Calculated properties

RPBE molecular dynamics run on bare Cu(100), one impact of a neutral 25 eV Ar atom, incident along the normal, on a line that passes 0.95 Å from Cu at the top and 1.75 Å from Cu at the top, slab at 0 K (remark: not checked against measurements; one trajectory, not a mean) finished: kinetic energy of the reflected Ar = 3.57 eV, share of its energy that the reflected Ar keeps = 14.3 %
r²SCAN molecular dynamics run on reconstructed β-Si3N4(0001) without any termination, one impact of a neutral 25 eV Ar atom, normal incidence, impact line 0.67 Å from a N atom 0.5 Å below the top and 1.64 Å from a Si atom 0.9 Å below the top, slab at 0 K (remark: not checked against measurements; one trajectory, not a mean) finished: kinetic energy of the reflected Ar = 3.43 eV, share of its energy that the reflected Ar keeps = 13.7 %, exit angle of the reflected Ar (from the normal) = 27 degrees, scattering angle of the reflected Ar (from its incident direction) = 153 degrees